Q: What does PET-OMAD-S (machine-learned potential) give for V3Al (Cmcm)?
A: The energy relative to the P63/mmc structure is -60.91 meV/atom.

Task: estimate the MS2 result for Ba2CuO2F2 (I4/mmm, #139).
Answer: density of states within about 0.2 eV of the Fermi level 0.105 states/eV per atom

Q: What does DFT (r2SCAN) give for Lu2OS2 (P21/c, #14)?
A: The calculated smallest direct gap is 3.236 eV.

Task: estimate the AM05 result for MgCd2ZnTe4 (P-42m, #111).
Answer: lowest optical phonon at the zone centre (negative if imaginary) 34.99 cm⁻¹

Q: What does HSEsol give for CdMg5Te6 (P3m1, #156)?
A: The calculated band gap is 2.54 eV.

Task: estimate the DFT (r2SCAN) result for Cs2NaVClF5 (I4mm) (spins alternating (101) planes).
Answer: largest spin moment on one atom 1.853 μB

Task: estimate the DFT (PBEsol) result for SrCuTeO6 (P-31c, #163) (+0.8% biaxial strain in the (0001) plane).
Answer: volume 13.6 Å³ per atom

Task: estimate the DFT (PBEsol) result for BaMgAg2Al (C2, #5).
Answer: volume 24.2 Å³ per atom